Simulation summary

[r2SCAN] germanium (Ge), nitrogen–oxygen defect pair (N_Ge–O_i), at the measured lattice, charge 0, C1 symmetry, local vibrational mode: the 4th highest of 4 (remark: the cell may be too small): mode frequency (harmonic) = 433 cm-1, harmonic frequency ω with the defect oxygen atom labeled as ¹⁸O instead of ¹⁶O = 420 cm-1, harmonic LVM frequency (defect nitrogen as ¹⁵N instead of ¹⁴N) = 432 cm-1
[PBEsol] a single Sn adatom at a close-packed step of Au(100) (remark: the same calculation in r2SCAN+rVV10 missed its lab check on metal adatoms): E_ads at the step foot (vs. free atom, negative = bound) = -4.596 eV
[ωB97M-V/SMD//B3LYP-D4] oxidation of the Ge–Si bond in GeH(SiH3)(OH)-SiH3 (a cluster model of SiGe) by aqueous H2O2 in the presence of HF, stepwise oxidation by 1 molar preassociated etchant with 3 added explicit waters (remark: this method missed its lab check; the change with temperature is unreliable; ωB97M-V's barriers for Ge and SiGe are far above those from measured etch rates): Gibbs free energy barrier at 80 °C (largest rise from the reactants or any preceding minimum) = 85.0 kJ mol⁻¹, log10(k_Eyring/s⁻¹) per bond at 80 °C with 1 mol/L pre-associated etchant = 0.3
[binary-encounter-Bethe (BEB) theory on G0W0 levels//ωB97X-D3(BJ)] gaseous SiMe2(OMe), name: methoxodimethylsilicon (remark: this method missed its lab check): peak total electron-impact ionisation cross-section = 14.7 Å²
[ωB97M-V/SMD//B3LYP-D4] second transition state in the aqueous cleavage of the Si-O bond of Si(OH)F2-OH by F⁻, 3 further explicit waters, etchant at 1 mol/L, associative path; at this point: 2 H transfers: WBI(Si–O_leaving) = 0.45, IAO net charge q(Si) of the central atom = 2.02 e, IAO atomic charge on the departing O atom = -0.76 e
[r2SCAN+rVV10] hydrogen-passivated Si(100)-2×1 surface with one H bonded to each dimer Si atom, reaction Si-H* + Ta(NtBu)(NEt2)3 → Si-Ta(NtBu)(NEt2)2* + HNEt2 (ligand exchange on a hydrogen-ended surface), simulation box cross-sectional area: 1.18 nm2: new Ta-Si bond length in the product = 2.71 Å
[HISS] B_Si at a Si dangling-bond site backed by three Si atoms near the Si(001)/HfSiO4 interface, 0.6 Å deep in Si, interface 2, bottom Si(001)/HfSiO4 interface (remark: one site in one model; the same calculation in HSE06 missed its lab check): (0/-1) charge transition level above the Si VBM = 1.31 eV
[DD-RSH-CAM] ordered Ga0.875Al0.125As (space group F-43m), beryllium on the gallium site (Be_Ga), alloy with ordered site occupancy, 4a crystallographic site with 4 adjacent arsenic atoms, 2.46 Å away on average (remark: this method missed its lab check): highest stable defect charge state = 0.00 e, minimum stable charge state = -1 e